First-principles data

Calculations on the band of the twist of CH2 bonded to C and N (mixed with the twist of CH2 bonded to two C; the lower in wavenumber of 2 such; one mode per cell) at the reacting site after the step O-H* + SiMe3(NC4H8) → O-SiMe2(NC4H8)* + CH4 on α-cristobalite SiO2(101) with 4.9 single silanols per nm² (1.6 nm² cell) with rev-vdW-DF2 (remark: not checked against measurements; the product may have lower forms) yield an I$_{IR}$ per cell (E ⊥ surface) of 1.0 km/mol.